Simulation summary

Compound & Space group & Case & Theory & Total magnetic moment per atom [μ_B/atom] \\
\hline
tetragonal Cs$_{6}$CoZnCl$_{10}$ & #121 & under 3 GPa pressure & GGA-PBEsol & 0.17 \\
hexagonal chromium diboride (CrB$_{2}$) & #191 & lattice fixed to that of MoB$_{2}$ & GGA-PBE & 0.61 \\